{"formula": "La2ZrO5", "sg": "Pnma, no. 62", "xc": "r2SCAN meta-GGA", "magnetization M [μ_B/atom]": 0.00}